Computed values

When TaF5 on Al-terminated Al3Ta(110) with a preadsorbed CH3CH(CH2)CH3 density of 3.6 × 10¹⁴ cm⁻² (lateral cell area: 1.4 nm²) is calculated with r2SCAN+rVV10//rev-vdW-DF2 (remark: the same calculation in rev-vdW-DF2 missed its lab check on clean surfaces; the layer rearranges into a higher form than its reference, and a lower one may exist; an adsorbed state may be short-lived), the adsorption energy (negative if bound) is -1.66 eV and the change in adsorption energy from the clean surface (positive if weaker) is 0.91 eV.
We ran r²SCAN on an O atom (neighbours Ga at 1.89 Å (which has 5 O), Zn at 1.96 Å (3 O), Zn at 1.97 Å (4 O), Zn at 2.02 Å (4 O); 2.76 Å from the defect) at an O vacancy holding one H (charge +1; as H on metal; the missing O was bonded to 1 Ga and 2 Zn; nearest metals Ga at 1.7 Å, Zn at 1.9 Å, Zn at 3.3 Å, Zn at 3.3 Å and Ga at 3.3 Å) in amorphous gallium zinc oxide with an atomic Ga:Zn ratio of 1:2 (remark: not checked against measurements; a learned potential made the glass; without the cell's charged background, about 0.2 eV higher per unit of positive charge; with the core hole its sign may differ) and found that its initial-state O 1s binding-energy shift (relative to its element's mean in the defect-free film) is 0.06 eV and its initial-state O 1s binding-energy shift (relative to the same atom without the defect) is 0.38 eV.
We ran TASK on r2SCAN geometries on Ta-substituted α-Ga2O3 (R-3c) ([Ta] = 1.3×10²¹ cm⁻³, 3.12% of Ga sites) (neutral dopants repeated periodically, r2SCAN lattice constants of the undoped host, site symmetry 1, SOC neglected) (remark: not checked against measurements; another form is close in energy, and other methods may prefer it; dopant states pin the Fermi level, so the carrier count is an estimate) and found that its magnetic moment per dopant is 1.31 μB, its magnetic moment on Ta is 0.98 μB and its magnetic moment on Ta's neighbors is -0.06 μB.
When COOH adsorbed on Ir(211) precovered with 12.8 F per nm² (1.09 nm² cell) is calculated with r2SCAN+rVV10//rev-vdW-DF2 (remark: the same calculation in rev-vdW-DF2 missed its lab check on clean surfaces), the formation energy (against H2O(g), CH4(g) and H2(g)) is 1.35 eV and the change in adsorption energy from the clean surface (positive if weaker) is 0.70 eV.